r2SCAN meta-GGA run on WTaSi4 (P4/mmm), (110) surface plane, 4.6 Å film finished: average nearest-neighbor distance = 2.535 Å, film thickness (nucleus to nucleus) = 2.564 Å, minimum interatomic distance = 2.525 Å
HSE06 hybrid DFT run on Cd2OS (I-42d), (110) surface plane, 5.8 Å film finished: average nearest-neighbor distance = 2.214 Å, film thickness (nucleus to nucleus) = 4.873 Å, minimum interatomic distance = 2.094 Å